Computed values

When ordered Sc0.6Al0.4N (space group Immm) is calculated with PBE, the calculated band gap is 0.6 eV.
We ran rSCAN on a substitutional Zr impurity at the Sc site (site 2 of 2) in Sc2GaAlO6 (space group R3) (1-in-8 replacement) and found that its net spin moment of the cell is 1 μB and its largest spin moment on one atom is 0.291 μB.
When Ga substituting for In in zinc-blende InSb (space group F-43m) (1 in 16) is calculated with PBE+D3(BJ) (remark: doubtful: it includes the strain energy of another functional's geometry), the substitution energy is -0.1 eV.
When a (100)-oriented surface of cristobalite-type germanium dioxide (space group P4_12_12) (10.0-Å-thick slab) is calculated with PBE0@PBE, the calculated band gap is 5.9 eV. When bulk GeO2 (rutile, P42/mnm) is measured, the band gap is 4.68 eV.
We ran PET-OMat-S (machine-learned potential) on a (110)-oriented surface of CsCl-type cesium iodide (6.4-Å-thick slab) and found that its surface energy is 0.1 J/m².
We ran PBEsol on a neutral N vacancy (next to 6 Ti) in HfTi2N3 (space group P-3m1) (24-atom cell) and found that its density of states within about 0.4 eV of the Fermi level is 0.407 states/eV per atom.
We ran BLYP on a neutral Ti-site vacancy in ordered Hf0.5Ti0.5N (space group P4/mmm) (calculated in a cell of 32 atoms) and found that its density of states within about 0.4 eV of the Fermi level is 0.395 states/eV per atom.
We ran PBE on Ga5N2PAs2 (space group Cm) and found that its formation energy is -0.2 eV per atom.
We ran PBEsol on WMoSi4 (space group C2/m) and found that its volume is 13 Å³ per atom.
We ran PET-MAD-S 1.6 (machine-learned potential) on a (010)-oriented surface of Bi3SbSe2Te4 (space group Cm) (4.3-Å-thick slab) and found that its surface energy is 0.2 J/m².
When a film, in (100) orientation, of ordered Zr0.5Ti0.5Si (roughly 8 angstroms thick, using the ordered phase's crystallographic axes, outermost titanium atoms replaced by vanadium) is calculated with r2SCAN, the density of states within about 0.2 eV of the Fermi level is 0.490 states/eV per atom, the spin polarisation near the Fermi level is 5.16 % and the largest spin moment on one atom is 1.891 μB.
When the (010) surface of TaW (space group Imma) (6.8 Å film) is calculated with EAM (force field), the surface energy is 2.3 J/m².
When the (10-10) surface of wurtzite MgTe (space group P63mc) (4.0 Å film) is calculated with PBE+D3(BJ), the surface energy is 0.4 J/m².
We ran PBE+D3(BJ) on a two-dimensional structure of ZrTiSe2Te2 (space group Pm) (3L) (remark: doubtful) and found that its work function is 5.0 eV.
We ran PBEsol on a (11-20)-oriented surface of InBP2 (space group R3m) (3.6-Å-thick slab) and found that its calculated band gap is 1.2 eV.
We ran PBE+D3 on a (100)-oriented surface of PbSi2C3 (space group Imm2) (4.9-Å-thick slab) (remark: doubtful: it includes the strain energy of another functional's geometry) and found that its surface energy is 2.0 J/m².
We ran PBE on a (100)-oriented surface of monoclinic aluminum niobate (11.6-Å-thick slab) and found that its ionization energy is 7.9 eV.
We ran PBEsol on CaCdSn (space group P31m) and found that its density of states within about 0.4 eV of the Fermi level is 0.156 states/eV per atom.
When a (11-20)-oriented surface of CaHfO2F2 (space group R3m) (3.7-Å-thick slab) is calculated with HSE06@PBE, the electron affinity is 1.3 eV.
When a two-dimensional structure of W2Mo2S7Se (space group Pm) (2L) is calculated with PBE0@PBE (remark: doubtful), the electron affinity is 3.2 eV.
When a neutral Ge vacancy (6-fold site) in Pt4Ge3Si3 (space group P-6m2) (30-atom cell, from the pure elements) is calculated with PET-OMat-S (machine-learned potential), the formation energy is 1.2 eV.
We ran r2SCAN on Cl substituting for Br in RbSn2AsBr2 (space group P-6m2) (1 in 8) and found that its lattice constant a is 4.226 Å, its lattice constant c is 12.44 Å, its mean distance from the doped site to its 6 nearest neighbours is 3.273 Å and its change in volume per atom is -1.054 %.
We ran MACE-MPA-0 (machine-learned potential) on InAlO3 (space group C2/m) and found that its shear modulus (Hill average) is 64.92 GPa, its Young's modulus (Hill average) is 168.9 GPa, its highest zone-centre vibration of the computed cell is 751.9 cm⁻¹, its Poisson's ratio (Hill average) is 0.301, its longitudinal speed of sound in a polycrystal is 6.639 km/s and its transverse speed of sound in a polycrystal is 3.542 km/s.
We ran PBE on a sheet of Sb2S3 and found that its electron effective mass is 0.21 electron masses.